DFT results

| formula | case | theory | remark | result |
|---|---|---|---|---|
| elementary step MoO2Cl2* + Si* → MoO2Cl* + SiCl* on Mo(321) | - | optB88-vdW//rev-vdW-DF2 | this method puts whole depositions too far uphill | Δ_rE for separately adsorbed species 0.72 eV |
| amorphous SiO2 with a methylated surface, used as a model of SiOCH, having 2.8 Si-CH3 and 1.4 OH per square nanometer | reaction RuCpEt(CO)2 → Ru(C5H5)Et(CO)* + CO (RuCpEt(CO)2 = dicarbonyl(cyclopentadienyl)(ethyl)ruthenium) at a full inhibitor layer of bis(dimethylamino)dimethylsilane (bound by SiMe2(NMe2)2 + H* → SiC4H12N* + C2H7N; 0.7 per nm²), slab cell with a surface area of 1.45 nm² | ωB97M-V//r²SCAN+rVV10 | not checked against measurements; one patch of a glass that a learned potential made; the slab may have a lower form | ΔE_rxn (separated reactants → adsorbed products) 1.36 eV; energy of the separated products relative to the separated reactants 1.37 eV |
| W(110) with 0.9 Cl per nm² on its terrace | etch step *WCl3 + *Cl → WCl4(g) (the W is an adatom, and takes Cl from the terrace), 1.13 nm² cell | RPBE//r²SCAN+rVV10 | not checked against measurements; the open-shell product is less sure | net reaction energy after product desorption 4.10 eV |
| bare Ru(0001) slab | reaction [C2H3O2]* + MoO2Cl2 → Cl* + [C2H3O2]MoO2Cl* at a full inhibitor layer of acetic acid (bound by AcOH → C2H3O2* + ½ H2; 7.6 per nm²), slab cell with a surface area of 1.57 nm² | rev-vdW-DF2//r²SCAN+rVV10 | not checked against measurements | ΔE_rxn (separated reactants → adsorbed products) 0.52 eV |
| the reaction SiBrCl2* → SiCl2* + Br* on Si-terminated C54-TiSi2(111) | - | RPBE//rev-vdW-DF2 | not checked against measurements | Δ_rE for separately adsorbed species -0.03 eV |
| elementary step CH3CH(CH3)NC(CH3)NC(CH2)CH3* + O* → CH3CH(CH2)NC(CH3)NC(CH2)CH3* + OH* on Cu(111) | - | RPBE//rev-vdW-DF2 | not checked against measurements | Δ_rE for separately adsorbed species 0.38 eV |
| surface reaction CH3NCCH2_ads → CH3N_ads + CH2C_ads at the Al/Sc-terminated (111) surface of Al3Sc | - | r²SCAN+rVV10//rev-vdW-DF2 | not checked against measurements | Δ_rE for separately adsorbed species -0.58 eV |
| isomerization of the cyclic adsorbate cyclo[CH(O)CHCHCHCH]* to ring-opened CHCHCHCHCHO* on Rh(111) | - | r²SCAN+rVV10//rev-vdW-DF2 | not checked against measurements; the slab's lower magnetic state isn't used | Δ_rE for separately adsorbed species -0.53 eV |